m-HfO$_{2}$, niobium-hydrogen pair (Nb$_\text{Hf}$–H$_\text{i}$), M$_{tot}$ = 0 μ_B at q = 0, M$_{tot}$ = 1 μ_B at q = -1 by DD-r²SCAN (remark: from an extrapolated curve; such barriers missed their lab check, and real ones can be far lower) -> classical capture barrier from the configuration-coordinate curves (electron capture at charge 0) 0.27 eV